Simulation summary

At the ωB97M-V//ωB97X-D3(BJ) level, BCl⁺ formation via neutral loss of NH3 from BCl(NH3)⁺ in the gas phase (remark: not checked against measurements) shows a dissociation energy D_0 of 3.51 eV.
According to ωB97M-V//ωB97X-D3(BJ), the gas-phase dissociation MgH(NEtMe)⁻ → Mg(NEtMe) + H⁻ (remark: not checked against measurements) has a dissociation energy D_0 of 2.41 eV.
According to ωB97M-V//ωB97X-D3(BJ), the dissociation of gas-phase GeH2Br2⁺ into GeH2Br⁺ and Br (remark: not checked against measurements) has a dissociation energy D_0 of 1.11 eV.
According to ωB97M-V//ωB97X-D3(BJ), anion dissociation (SnOF2⁻ → SnOF + F⁻, gas phase) (remark: not checked against measurements) has a dissociation energy D_0 of 3.36 eV.
At the ωB97M-V//ωB97X-D3(BJ) level, the gas-phase dissociation WOCl4(AsH3)⁺ (in loosely held pieces) → WCl4(AsH3) + O⁺ (remark: not checked against measurements; DFT may falsely share the charge between the ion's pieces) shows a dissociation energy D_0 of 10.08 eV.
At the ωB97M-V//ωB97X-D3(BJ) level, the gas-phase dissociation LaI2(OH)⁺ (rearranged) → LaI2⁺ + OH (remark: not checked against measurements) shows a dissociation energy D_0 of 3.26 eV.
According to ωB97M-V//ωB97X-D3(BJ), gas-phase CF3 elimination from Sb(CF3)2⁻ yielding Sb(CF3)⁻ (remark: not checked against measurements) has a dissociation energy D_0 of 2.85 eV.
At the ωB97M-V//ωB97X-D3(BJ) level, the gas-phase dissociation SiHF2Cl⁺ → SiF2Cl⁺ + H (remark: not checked against measurements) shows a dissociation energy D_0 of 0.45 eV.
At the ωB97M-V//ωB97X-D3(BJ) level, the gas-phase dissociation WCp2H2⁻ → WCpH2⁻ + Cp (remark: not checked against measurements; the ion is at best metastable) shows a dissociation energy D_0 of 3.79 eV.
At the ωB97M-V//ωB97X-D3(BJ) level, gas-phase H2O elimination from TaF5(OH2)⁻ yielding TaF5⁻ (remark: not checked against measurements) shows a dissociation energy D_0 of 0.45 eV.
According to ωB97M-V//ωB97X-D3(BJ), F atom loss from gas-phase SiOF(OH)⁻ to give SiO(OH)⁻ (remark: not checked against measurements) has a dissociation energy D_0 of 4.66 eV.
According to ωB97M-V//ωB97X-D3(BJ), the gas-phase dissociation WO2(NMe2)⁻ → WO2⁻ + NMe2 (remark: not checked against measurements) has a dissociation energy D_0 of 3.92 eV.